First-principles data

Y4C2SbAs (P-6m2) was studied in optB88-vdW, where its ΔH_f equals -0.84 eV atom⁻¹.